First-principles data

| Formula | Method | Result |
|---|---|---|
| the Σ3 (441)/(225)[1-10] asymmetric tilt grain boundary in bcc Mo | r²SCAN | shortest Mo-Mo distance 2.45 Å |
| (332) symmetric tilt boundary with tilt axis [1-10] in C11b MoSi2 | r²SCAN | shortest Mo-Mo distance 3.12 Å; shortest Mo-Si distance 2.36 Å; shortest Si-Si distance 2.39 Å |